formula; symmetry; theory; result
TiNi2Al; Fm-3m; DFT-LDA; cell volume per atom 12 Å³ per atom
Cs4SbFeO5; Cm; PBE+U; E_form -1.7 eV/atom